Computed values

amorphous indium gallium zinc oxide with an atomic ratio of In:Ga:Zn = 4:2:3, O atom (bonded to 1 In and 2 Zn; to 1 In, 1 Ga and 2 Zn without the defect; 1.54 Å from the defect) at interstitial H (charge -1; as a hydroxyl; nearest metals Zn at 2.3 Å, Ga at 2.3 Å, Zn at 2.6 Å, Zn at 2.7 Å and In at 2.7 Å); LAK on r2SCAN geometries (remark: such values missed their lab check; a learned potential made the glass; metals trap two of the electrons, and in HSE06 such forms are almost never as stable as charge +1); quadrupole coupling C_Q of ¹⁷O: 3.50 MHz
amorphous gallium-zinc oxide (1:5 Ga:Zn), O atom (bonded to 1 Ga and 2 Zn; 2.95 Å from the defect) at interstitial H (charge -1; as H on metal; nearest metals Zn at 1.6 Å, Zn at 1.8 Å, Zn at 1.9 Å, Zn at 3.3 Å and Zn at 3.4 Å); LAK on r2SCAN geometries (remark: such values missed their lab check; a learned potential made the glass; usually not the lowest form at this charge); quadrupole coupling C_Q of ¹⁷O: 4.66 MHz
underdense amorphous InGaZnO₄ of density 5.24 g/cm³, O atom (bonded to 2 In and 1 Ga; 2.92 Å from the defect) at an O vacancy holding one H (charge -1; as H on metal; the missing O was bonded to 2 Ga and 1 Zn; nearest metals Zn at 1.5 Å, Ga at 1.7 Å, Ga at 2.1 Å, In at 3.3 Å and In at 3.8 Å); LAK on r2SCAN geometries (remark: such values missed their lab check; a learned potential made the glass; metals trap two of the electrons, and in HSE06 such forms are almost never as stable as charge +1); quadrupole coupling C_Q of ¹⁷O: 5.25 MHz
amorphous Ga2O3, O atom (bonded to 3 Ga; 3.06 Å from the defect) (the lower in coupling of 2 such) at an O vacancy (charge 0; the missing O was bonded to 3 Ga; nearest metals Ga at 1.6 Å, Ga at 1.6 Å, Ga at 1.9 Å, Ga at 3.4 Å and Ga at 3.5 Å); HSE06 on r2SCAN geometries (remark: such values missed their lab check; a learned potential made the glass); quadrupole coupling C_Q of ¹⁷O: 4.56 MHz
amorphous In-Zn oxide (In:Zn = 2:1), O atom (bonded to 3 In and 1 Zn; 3.23 Å from the defect) at interstitial H (charge -1; as H on metal; nearest metals In at 1.9 Å, In at 2.1 Å, In at 3.6 Å, In at 3.7 Å and In at 3.8 Å); LAK on r2SCAN geometries (remark: such values missed their lab check; a learned potential made the glass; usually not the lowest form at this charge); quadrupole coupling C_Q of ¹⁷O: 1.10 MHz
amorphous indium-zinc oxide (1:3 In:Zn), O atom (bonded to 2 In and 2 Zn; 3.88 Å from the defect) at an O vacancy (charge +2; the missing O was bonded to 2 In and 2 Zn; nearest metals In at 2.2 Å, Zn at 2.5 Å, Zn at 2.5 Å, In at 2.7 Å and In at 3.2 Å); LAK on r2SCAN geometries (remark: such values missed their lab check; a learned potential made the glass); quadrupole coupling C_Q of ¹⁷O: -0.81 MHz
In₂O₃ with an amorphous structure, O atom (bonded to 3 In at 2.05 to 2.11 Å), defect-free, quenched sample 1; r2SCAN (remark: such values missed their lab check; a learned potential made the glass); quadrupole coupling C_Q of ¹⁷O: 4.31 MHz; field-gradient asymmetry η: 0.81
amorphous indium-gallium oxide (1:1 In:Ga), O atom (bonded to 2 In and 1 Ga; 3.17 Å from the defect) at an O vacancy (charge 0; the missing O was bonded to 3 In and 1 Ga; nearest metals Ga at 1.8 Å, In at 1.8 Å, In at 2.2 Å, In at 2.5 Å and Ga at 3.3 Å); r2SCAN (remark: such values missed their lab check; a learned potential made the glass); quadrupole coupling C_Q of ¹⁷O: 5.43 MHz; field-gradient asymmetry η: 0.36
amorphous indium gallium zinc oxide with an atomic ratio of In:Ga:Zn = 1:2:1, O atom (bonded to 3 In and 1 Zn; 3.91 Å from the defect) at interstitial H (charge -1; as H on metal; nearest metals In at 1.8 Å, Ga at 2.2 Å, Ga at 2.7 Å, Zn at 3.1 Å and In at 3.1 Å); r2SCAN (remark: such values missed their lab check; a learned potential made the glass; usually not the lowest form at this charge); quadrupole coupling C_Q of ¹⁷O: 2.22 MHz; field-gradient asymmetry η: 0.77
amorphous In-Ga-Zn oxide (In:Ga:Zn = 1:3:2), O atom (bonded to 1 Ga and 2 Zn; 3.62 Å from the defect) at an O vacancy holding one H (charge +1; as H on metal; the missing O was bonded to 2 In and 1 Ga; nearest metals Ga at 1.8 Å, In at 2.1 Å, In at 2.2 Å, Ga at 3.1 Å and Ga at 3.2 Å); LAK on r2SCAN geometries (remark: such values missed their lab check; a learned potential made the glass); quadrupole coupling C_Q of ¹⁷O: 3.97 MHz
amorphous indium gallium zinc oxide with an atomic ratio of In:Ga:Zn = 10:1:1, O atom (bonded to 2 In and 1 Ga; 3.18 Å from the defect) at an O vacancy (charge 0; the missing O was bonded to 3 In; nearest metals In at 1.4 Å, In at 2.1 Å, In at 2.2 Å, In at 3.2 Å and In at 3.6 Å); r2SCAN (remark: such values missed their lab check; a learned potential made the glass); quadrupole coupling C_Q of ¹⁷O: 4.30 MHz; field-gradient asymmetry η: 0.52
amorphous indium-gallium oxide (2:1 In:Ga), O atom (bonded to 3 In and 1 Ga; 2.87 Å from the defect) at an O vacancy (charge +2; the missing O was bonded to 3 In and 1 Ga; nearest metals Ga at 2.1 Å, In at 2.2 Å, In at 2.6 Å, In at 2.6 Å and Ga at 3.3 Å); HSE06 on r2SCAN geometries (remark: such values missed their lab check; a learned potential made the glass); quadrupole coupling C_Q of ¹⁷O: -1.64 MHz
amorphous indium-gallium oxide (1:2 In:Ga), O atom (bonded to 1 In and 2 Ga; 2.80 Å from the defect) at an O vacancy holding one H (charge +1; as H on metal; the missing O was bonded to 2 In and 2 Ga; nearest metals Ga at 1.8 Å, Ga at 2.2 Å, In at 2.3 Å, In at 2.7 Å and Ga at 3.5 Å); LAK on r2SCAN geometries (remark: such values missed their lab check; a learned potential made the glass; includes a lasting rearrangement of the glass); quadrupole coupling C_Q of ¹⁷O: 4.85 MHz
amorphous indium gallium zinc oxide with an atomic ratio of In:Ga:Zn = 1:1:2, O atom (bonded to 2 In and 1 Ga; 3.39 Å from the defect) at an O vacancy (charge +2; the missing O was bonded to 2 Ga and 1 Zn; nearest metals Ga at 2.1 Å, Zn at 2.4 Å, Zn at 3.1 Å, Ga at 3.2 Å and Zn at 3.5 Å); HSE06 on r2SCAN geometries (remark: such values missed their lab check; a learned potential made the glass); quadrupole coupling C_Q of ¹⁷O: 5.57 MHz
amorphous indium gallium zinc oxide with an atomic ratio of In:Ga:Zn = 2:1:2, O atom (bonded to 2 In and 1 Zn; 3.48 Å from the defect) at an O vacancy (charge +2; the missing O was bonded to 2 In and 2 Zn; nearest metals In at 2.4 Å, Zn at 2.7 Å, In at 2.8 Å, Zn at 3.2 Å and In at 3.6 Å); r2SCAN (remark: such values missed their lab check; a learned potential made the glass; includes a lasting rearrangement of the glass); quadrupole coupling C_Q of ¹⁷O: -4.30 MHz; field-gradient asymmetry η: 0.68
amorphous indium gallium zinc oxide with an atomic ratio of In:Ga:Zn = 2:3:1, O atom (bonded to 3 In and 1 Ga at 1.94 to 2.33 Å), defect-free, quenched sample 2; LAK on r2SCAN geometries (remark: such values missed their lab check; a learned potential made the glass; the sign means little, as η is near 1); quadrupole coupling C_Q of ¹⁷O: -1.94 MHz
amorphous indium-zinc oxide (1:1 In:Zn), O atom (bonded to 4 In; 3.55 Å from the defect) at interstitial H (charge +1; as a hydroxyl; nearest metals In at 2.5 Å, In at 2.6 Å, In at 2.9 Å, In at 3.2 Å and Zn at 3.2 Å); LAK on r2SCAN geometries (remark: such values missed their lab check; a learned potential made the glass; includes a lasting rearrangement of the glass; the sign means little, as η is near 1); quadrupole coupling C_Q of ¹⁷O: 2.50 MHz
amorphous indium gallium zinc oxide with an atomic ratio of In:Ga:Zn = 2:2:1, O atom (bonded to 3 Ga; 3.85 Å from the defect) at interstitial H (charge -1; as a hydroxyl; nearest metals Ga at 2.3 Å, In at 2.5 Å, In at 2.7 Å, In at 2.9 Å and Zn at 3.2 Å); HSE06 on r2SCAN geometries (remark: such values missed their lab check; a learned potential made the glass; metals trap two of the electrons, and in HSE06 such forms are almost never as stable as charge +1); quadrupole coupling C_Q of ¹⁷O: 5.97 MHz
amorphous indium gallium zinc oxide with an atomic ratio of In:Ga:Zn = 2:1:1, O atom (bonded to 1 In and 2 Ga at 1.85 to 2.14 Å), defect-free, quenched sample 6; r2SCAN with semicore states (remark: such values missed their lab check; a learned potential made the glass); quadrupole coupling C_Q of ¹⁷O: 5.01 MHz
amorphous indium-gallium oxide (1:5 In:Ga), O atom (neighbours Ga at 1.83 Å (which has 4 O), Ga at 1.90 Å (4 O), Ga at 2.01 Å (4 O); 2.27 Å from the defect) at an O vacancy holding one H (charge +1; as H on metal; the missing O was bonded to 3 Ga; nearest metals Ga at 1.8 Å, Ga at 1.8 Å, Ga at 2.2 Å, Ga at 3.5 Å and Ga at 3.9 Å); HSE06 on r2SCAN geometries (remark: such values missed their lab check; a learned potential made the glass); quadrupole coupling C_Q of ¹⁷O: 5.68 MHz; field-gradient asymmetry η: 0.61
amorphous indium gallium zinc oxide with an atomic ratio of In:Ga:Zn = 4:1:1, O atom (bonded to 2 In and 1 Ga at 1.89 to 2.13 Å), defect-free, quenched sample 1; LAK on r2SCAN geometries (remark: such values missed their lab check; a learned potential made the glass); quadrupole coupling C_Q of ¹⁷O: 5.37 MHz
amorphous In-Ga-Zn oxide (In:Ga:Zn = 3:1:2), O atom (bonded to 2 Ga and 1 Zn; 4.00 Å from the defect) at interstitial H (charge +1; as a hydroxyl; nearest metals Zn at 2.2 Å, Ga at 2.5 Å, Ga at 2.8 Å, Zn at 2.8 Å and In at 3.0 Å); LAK on r2SCAN geometries (remark: such values missed their lab check; a learned potential made the glass); quadrupole coupling C_Q of ¹⁷O: 4.34 MHz
amorphous indium gallium zinc oxide with an atomic ratio of In:Ga:Zn = 3:2:1, O atom (bonded to 1 In, 1 Ga and 1 Zn; 3.24 Å from the defect) at an O vacancy (charge +2; the missing O was bonded to 4 In; nearest metals In at 2.4 Å, In at 2.6 Å, In at 2.6 Å, In at 2.7 Å and Ga at 3.8 Å); r2SCAN (remark: such values missed their lab check; a learned potential made the glass); quadrupole coupling C_Q of ¹⁷O: 4.08 MHz; field-gradient asymmetry η: 0.74
amorphous indium gallium zinc oxide with an atomic ratio of In:Ga:Zn = 1:1:4, O atom (bonded to 2 In and 2 Zn at 1.99 to 2.18 Å), defect-free, quenched sample 4; r2SCAN (remark: such values missed their lab check; a learned potential made the glass; the sign means little, as η is near 1); quadrupole coupling C_Q of ¹⁷O: -2.05 MHz; field-gradient asymmetry η: 0.97
amorphous indium gallium zinc oxide with an atomic ratio of In:Ga:Zn = 1:4:1, O atom (bonded to 3 Ga at 1.84 to 2.04 Å), defect-free, quenched sample 1; LAK on r2SCAN geometries (remark: such values missed their lab check; a learned potential made the glass); quadrupole coupling C_Q of ¹⁷O: 6.15 MHz
amorphous indium-zinc oxide (1:2 In:Zn), O atom (bonded to 4 In; 3.50 Å from the defect) at interstitial H (charge -1; as a hydroxyl; nearest metals Zn at 2.4 Å, In at 2.4 Å, In at 2.8 Å, Zn at 3.0 Å and In at 3.0 Å); LAK on r2SCAN geometries (remark: such values missed their lab check; a learned potential made the glass; it may ionize in a larger cell; metals trap two of the electrons, and in HSE06 such forms are almost never as stable as charge +1); quadrupole coupling C_Q of ¹⁷O: -2.15 MHz
amorphous indium-gallium oxide (3:1 In:Ga), O atom (bonded to 1 In and 2 Ga; to 2 In and 2 Ga without the defect; 2.98 Å from the defect) at interstitial H (charge -1; as a hydroxyl; nearest metals In at 2.7 Å, In at 2.7 Å, In at 2.7 Å, Ga at 2.8 Å and In at 3.2 Å); HSE06 on r2SCAN geometries (remark: such values missed their lab check; a learned potential made the glass; metals trap two of the electrons, and in HSE06 such forms are almost never as stable as charge +1; includes a lasting rearrangement of the glass); quadrupole coupling C_Q of ¹⁷O: 4.06 MHz
amorphous gallium-zinc oxide (1:1 Ga:Zn), O atom (bonded to 1 Ga and 2 Zn; 3.37 Å from the defect) at an O vacancy (charge 0; the missing O was bonded to 2 Ga and 2 Zn; nearest metals Ga at 1.4 Å, Ga at 1.6 Å, Zn at 2.3 Å, Zn at 2.8 Å and Zn at 2.9 Å); HSE06 on r2SCAN geometries (remark: such values missed their lab check; a learned potential made the glass); quadrupole coupling C_Q of ¹⁷O: 4.13 MHz